Simulation summary

With r2SCAN, we obtain for NiCo₂Si₂ in P3m1 an electrical resistivity at 300 K of 17 μΩ-cm.
Calculations on Pd₂AuAl in P4/mmm with HSE06 yield a softest optical mode frequency at q = 0 (negative if unstable) of 89.62 cm⁻¹.
Calculations on Ga₂BP₃ in Imm2 (with the lattice vectors of Al₂BP₃) with ωB97X yield a calculated energy band gap of 6.1 eV.
Calculations on LuBrI₂ in P2₁/m with r2SCAN+D3(BJ) yield a unit-cell parameter a of 8.201 angstrom, a b of 3.915 angstrom, a cell parameter along the c axis of 9.816 angstrom, a calculated density of 5.736 g cm⁻³, a mean nearest-neighbour (NN) spacing of 2.935 angstrom and a conventional unit cell angle β of 110.9 °.
With rVV10, we obtain for TlAs in P4/nmm (remark: doubtful) a mean density of states in a window of roughly ±0.2 eV centred on E_F of 0.423 states/eV per atom.
Calculations on TiNi2Si2 in I4/mmm (at 10 GPa) with PBEsol+DMFT yield a calculated energy band gap of 0.0 eV.
With r2SCAN+D3(BJ), we obtain for ZrPt2S2Se4 in C2/m a formation enthalpy of -0.9 eV atom⁻¹.
With rVV10, we obtain for Ge₂SSeTe₂ in P3m1 a calculated density of 5.501 g cm⁻³, a mean nearest-neighbour (NN) spacing of 2.744 angstrom, a unit-cell parameter a of 3.630 angstrom, a cell parameter along the c axis of 13.53 angstrom and a mean distance between the Ge site and its first-shell neighbors of 2.735 angstrom.
With RPA@r2SCAN, we obtain for IrPt in R3̄m a formation enthalpy of 0.1 eV atom⁻¹.
Calculations on LaYTa₂O₈ in P2 with DD-RSH-CAM+SOC yield a calculated direct gap E_g,dir of 7.147 eV.
Calculations on VSnPtSe₆ in Cm with r2SCAN yield a total magnetic moment per atom of 0.2 μB per atom.
With r2SCAN, we obtain for Sr₂MnO₃ in Immm (+1% [010] uniaxial strain, lateral dimensions fixed) a mean nearest-neighbour (NN) spacing of 2.145 angstrom, a minimum distance from O to its nearest neighbors of 1.956 angstrom and a longest O bond length in the first coordination shell of 1.966 angstrom.